Calculated properties

(010)-oriented 180° domain boundary in polar orthorhombic Hf0.944Ti0.056O2, space group Pca2_1, no phase flip of the tetragonal pattern, polar layers coincident across the wall, a single random decoration of 216 lattice sites; HSE06 on r2SCAN+rVV10 geometries (remark: not checked against measurements); domain wall energy: 318 mJ/m²; mean barrier for the wall to move one step, held flat (with oxygen staying in its cation tetrahedron): 72 mJ/m²
(010)-oriented 180° domain boundary in polar orthorhombic ZrO2, space group Pca2_1, with the tetragonal pattern reversed and the polar layers in register, which is locally Pbca; r²SCAN (remark: not checked against measurements); domain wall energy: -10.8 mJ/m²; wall-migration energy barrier for a single step of the entire wall, with O moving across the cation plane: 190.6 mJ/m²; change in polarization across the wall, with oxygen crossing the cation plane: 135.9 μC cm⁻²
wurtzite AlN, 180° domain wall, (10-10) wall plane, zigzag IDB*; RPA@r2SCAN on r2SCAN+rVV10 geometries (remark: not checked against measurements; in a short cell, with convergence untested); domain wall energy: 257 mJ/m²; areal energy barrier for rigid domain-wall motion by one step: 555.0 mJ/m²
the 180° domain wall on (010) in polar orthorhombic (Pca21) HfO2, with the tetragonal pattern reversed and the polar layers in register, which is locally Pbca, strained across the polar axis by +3% along a and 0% along b; HSE06 on r2SCAN+rVV10 geometries (remark: not checked against measurements); domain wall energy: 43.1 mJ/m²; wall-migration energy barrier for a single step of the entire wall, with O moving across the cation plane: 282.5 mJ/m²
the 180° domain wall on (110) in polar orthorhombic (Pca21) Hf0.5Zr0.5O2, with the tetragonal pattern reversed and the polar layers in register, cations ordered in planes that alternate along b; r²SCAN (remark: not checked against measurements); domain wall energy: 177.2 mJ/m²; wall-migration energy barrier for a single step of the entire wall, with O moving across the cation plane: 58.6 mJ/m²; change in polarization across the wall, with oxygen crossing the cation plane: 136.9 μC cm⁻²
wurtzite Al0.833Ca0.083Si0.083N, 180° domain wall, (10-10) wall plane, zigzag inversion domain boundary (IDB*), single random configuration of 216 sites; LDA on r2SCAN+rVV10 geometries (remark: not checked against measurements); domain wall energy: 247 mJ/m²; average barrier to domain-wall displacement by one step with the wall constrained to stay planar: 515 mJ/m²
wurtzite BN, 180° domain wall, (10-10) wall plane, IDB* (zigzag) inversion domain wall, biaxial strain -4% normal to the polar axis; LDA on r2SCAN+rVV10 geometries (remark: not checked against measurements); domain wall energy: 1039.1 mJ/m²
wurtzite Al0.750Mg0.125Zr0.125N, 180° domain wall, (11-20) wall plane, armchair inversion domain boundary, single random configuration of 240 sites; r2SCAN+rVV10 (remark: not checked against measurements); domain wall energy: 261 mJ/m²; average barrier to domain-wall displacement by one step with the wall constrained to stay planar: 187 mJ/m²
wurtzite Al0.833B0.167N, 180° domain wall, (21-30) wall plane, IDB* structure, kink-kink separation 2.5 cells, kink-mediated wall motion using the existing kinks, one random occupation of 216 sites; r2SCAN on r2SCAN+rVV10 geometries (remark: not checked against measurements; a lower form on the path isn't counted); domain wall energy: 290 mJ/m²
the 180° domain wall on (010) in polar orthorhombic (Pca21) Hf0.875Zr0.125O2, with the tetragonal pattern reversed and the polar layers in register, which is locally Pbca, one random arrangement of 168 sites; LDA on r2SCAN+rVV10 geometries (remark: not checked against measurements); domain wall energy: -40 mJ/m²; mean barrier for the wall to move one step, held flat (with oxygen crossing the cation plane): 262 mJ/m²
wurtzite Al0.667Mg0.167Ti0.167N, 180° domain wall, (11-20) wall plane, armchair inversion domain boundary, single random configuration of 240 sites; r2SCAN+rVV10 (remark: not checked against measurements); domain wall energy: 254 mJ/m²; average barrier to domain-wall displacement by one step with the wall constrained to stay planar: 161 mJ/m²
the 180° domain wall on (010) in polar orthorhombic (Pca21) Hf0.500Zr0.500O2, with the tetragonal pattern kept and the polar layers in register, one random arrangement of 216 sites; PBEsol on r2SCAN+rVV10 geometries (remark: not checked against measurements); domain wall energy: 350 mJ/m²; mean barrier for the wall to move one step, held flat (with oxygen staying in its cation tetrahedron): 39 mJ/m²
wurtzite Al0.500Sc0.250Ga0.250N, 180° domain wall, (11-20) wall plane, armchair inversion domain boundary, single random configuration of 240 sites; HSE06 on r2SCAN+rVV10 geometries (remark: not checked against measurements); domain wall energy: 220 mJ/m²; average barrier to domain-wall displacement by one step with the wall constrained to stay planar: 210 mJ/m²
the 180° domain wall on (31-40) in wurtzite ZnS, an IDB* with a kink every 3½ cells, whose step moves those kinks; HSE06 on r2SCAN+rVV10 geometries (remark: not checked against measurements); domain wall energy: 153.5 mJ/m²; areal energy barrier for rigid domain-wall motion by one step: 61.3 mJ/m²
wurtzite Al0.583Lu0.417N, 180° domain wall, (10-10) wall plane, zigzag inversion domain boundary (IDB*), single random configuration of 216 sites; r2SCAN+rVV10 (remark: not checked against measurements); domain wall energy: 169 mJ/m²; average barrier to domain-wall displacement by one step with the wall constrained to stay planar: 282 mJ/m²
(010)-oriented 180° domain boundary in polar orthorhombic Hf0.821Ce0.179O2, space group Pca2_1, phase flip of the tetragonal pattern, polar layers coincident across the wall, Pbca-like local stacking, a single random decoration of 168 lattice sites; PBEsol on r2SCAN+rVV10 geometries (remark: not checked against measurements); domain wall energy: -25 mJ/m²; mean barrier for the wall to move one step, held flat (with oxygen crossing the cation plane): 318 mJ/m²
wurtzite Al0.796B0.204N, 180° domain wall, (10-10) wall plane, zigzag inversion domain boundary (IDB*), single random configuration of 216 sites; r2SCAN+rVV10 (remark: not checked against measurements); domain wall energy: 247 mJ/m²
wurtzite Al0.917In0.083N, 180° domain wall, (11-20) wall plane, armchair inversion domain boundary, single random configuration of 240 sites; PBEsol on r2SCAN+rVV10 geometries (remark: not checked against measurements); domain wall energy: 285 mJ/m²; average barrier to domain-wall displacement by one step with the wall constrained to stay planar: 288 mJ/m²
wurtzite Al0.500Sc0.500N, 180° domain wall, (10-10) wall plane, zigzag inversion domain boundary (IDB*), single random configuration of 216 sites; HSE06 on r2SCAN+rVV10 geometries (remark: not checked against measurements); domain wall energy: 129 mJ/m²; average barrier to domain-wall displacement by one step with the wall constrained to stay planar: 135 mJ/m²
wurtzite ZnO, 180° domain wall, (11-20) wall plane, inversion domain boundary of armchair type, +3% equibiaxial strain ⊥ c; LDA on r2SCAN+rVV10 geometries (remark: not checked against measurements); domain wall energy: 171.9 mJ/m²; areal energy barrier for rigid domain-wall motion by one step: 91.1 mJ/m²
wurtzite Ga0.917In0.083N, 180° domain wall, (10-10) wall plane, zigzag inversion domain boundary (IDB*), single random configuration of 216 sites; r2SCAN on r2SCAN+rVV10 geometries (remark: not checked against measurements); domain wall energy: 300 mJ/m²; average barrier to domain-wall displacement by one step with the wall constrained to stay planar: 566 mJ/m²
the 180° domain wall on (21-30) in wurtzite Al0.833Ga0.167N, an IDB* with a kink every 2½ cells, whose step moves those kinks, one random arrangement of 216 sites; r2SCAN on r2SCAN+rVV10 geometries (remark: not checked against measurements); domain wall energy: 300 mJ/m²
wurtzite Al0.500Mg0.250Hf0.250N, 180° domain wall, (11-20) wall plane, armchair inversion domain boundary, single random configuration of 240 sites; r2SCAN+rVV10 (remark: not checked against measurements); domain wall energy: 209 mJ/m²; average barrier to domain-wall displacement by one step with the wall constrained to stay planar: 108 mJ/m²
the 180° domain wall on (11-20) in wurtzite LiI, the armchair inversion boundary, at +3% biaxial strain across the polar axis; HSE06 on r2SCAN+rVV10 geometries (remark: not checked against measurements); domain wall energy: 17.4 mJ/m²; areal energy barrier for rigid domain-wall motion by one step: 20.8 mJ/m²